Calculated properties

GGA-PBEsol predicts that MgTaIr₂ [P4/mmm] has a D(E) averaged from about 0.2 eV below to about 0.2 eV above EF of 0.567 states/eV per atom and a mean Fermi speed of 5.811 10⁵ m/s.
r²SCAN predicts that the (110) surface of Ti2Pd2InBi [I-42d] (4.4 Å film) has a mean distance to the closest neighbouring atom of 2.563 Å, a separation of the film's two opposite outermost atomic planes of 2.844 Å and a closest atom–atom distance of 2.430 Å.